DFT results

formula, symmetry, theory, electron effective mass m* [m_e]
zinc beryllium oxide (Zn2BeO3), #44, "r²SCAN, without spin-orbit coupling, over all directions", 0.32
stannite-type CuZn2InS4, -, "r²SCAN, without spin-orbit coupling, over all directions", 0.18